According to PET-OMat-S (machine-learned potential), the (100) surface of MoCo3 in Pmmn (6.0 Å film) has a surface energy of 2.56 J/m2.

According to MACE-MPA-0 (machine-learned potential), the ordered Mg0.5Hg0.5S(010) surface in Cm, monoclinic (4.1 Å film) has a surface energy of 0.26 J/m2.

According to r²SCAN, Li substituting for Ni in La3NiAlS7 in P63 (1 in 4) (remark: not the ground state) has a lattice constant a of 10.16 Å, a lattice constant c of 6.100 Å, a mean distance from the doped site to its 6 nearest neighbours of 2.611 Å and a change in volume per atom of -0.273 %.

According to r2SCAN+SOC, the Ga2Sn2Bi(100) surface in P4/mbm, tetragonal (4.3 Å film) has a density of states within about 0.2 eV of the Fermi level of 0.494 states/eV per atom.

According to LDA, neutral V(Al) (next to 2 As and 2 P) in ordered AlP0.5As0.5 in C2, monoclinic (36-atom cell, from the pure elements) (remark: doubtful: it includes the strain energy of another functional's geometry) has a formation energy of 4.19 eV.

According to MS-B86bl, MgZn2CdO4 in Pmmm, orthorhombic has a hole mass (harmonic mean over directions) of 2.206 m_e.

According to HSE12, Sc2Mn2FeCo3C2 in Fmmm, orthorhombic has a net magnetic moment of 1.31 μB/atom.

At the N12-SX level, a sheet of MoTe2 shows a calculated widest gap near the Fermi level of 1.522 eV and a calculated gap between filled and empty levels of 1.522 eV.

At the GGA-PBEsol level, a film with its surfaces parallel to the (10-10) planes of Pd2Ga2Al (about 11 Å thick (on the ordered crystal's own axes)) shows a lattice constant a of 4.221 Å, a lattice constant b of 5.143 Å, a mean distance to the nearest neighbour of 2.504 Å and a height between the outermost atoms of 9.708 Å.

At the GGA-PBEsol level, the FePtCu(100) surface in Imm2, orthorhombic (5.4 Å film) shows a surface energy of 2.27 J/m2.

According to rMS-RPBEl, Ce(La) in CaLa2Cu3 in P4/mmm, tetragonal (1 in 8) has a density of states within about 0.4 eV of the Fermi level of 1.053 states/eV per atom.

According to vdW-DF3-opt2, Sc3Cu2Al in P4/mmm, tetragonal (remark: doubtful: it includes the strain energy of another functional's geometry) has a formation energy of -0.37 eV/atom.

According to r²SCAN, a neutral vanadium-on-Ti antisite defect (6-fold site) in Ti3VC2 in P6_3/mmc, hexagonal (48-atom cell) has a mean outward shift of the defect site's first shell of neighbours of -0.040 Å.

At the rVV10 level, Hf3Zr2S8Te2 in Cm shows a density of states within about 0.4 eV of the Fermi level of 0.189 states/eV per atom.

According to BEEF-vdW, HfMo2Ti2S5Se5 in Cm, monoclinic (remark: doubtful) has a calculated band gap of 0.00 eV.

At the GGA-PBEsol level, neutral V(Ru) in MgRuAs in P4/nmm, tetragonal (24-atom cell) shows a density of states within about 0.4 eV of the Fermi level of 0.493 states/eV per atom.